Within PBEsol ΔSCF on r²SCAN+rVV10 geometries, an O atom (in a molecule with no bond to the surface; bonded to H and C; donating an H bond to O) of intact adsorbed hexafluoroacetylacetone (enol) on am-SiO2 with a surface concentration of 4.1 Si-CH3 moieties per nm² (adsorbed at a surface density of 0.69 × 10¹⁴ per cm²) (remark: its lab check passed, but had no case like this; one small patch, and a learned potential made the glass; at best metastable, as a reacted form is lower) is found to have a core-level O 1s binding energy (from the vacuum level of the adsorbate-free surface, calibrated to one measured line) of 539.03 eV and a core-level O 1s binding-energy shift (relative to the substrate's own line) of 1.73 eV. An O atom (bonded to C, and to Al of the surface; accepting an H bond from O) of intact adsorbed hexafluoroacetylacetone (enol) on pristine (0001) facet of α-phase Al2O3 (adsorbed at a surface density of 0.73 × 10¹⁴ per cm²) was studied in PBEsol ΔSCF on r²SCAN+rVV10 geometries (remark: its lab check passed, but had no case like this; at best metastable, as a reacted form is lower; a bond of the surface opens), where its core-level O 1s binding energy (from the vacuum level of the adsorbate-free surface, calibrated to one measured line) equals 537.46 eV and its core-level O 1s binding-energy shift (relative to the substrate's own line) equals 2.00 eV.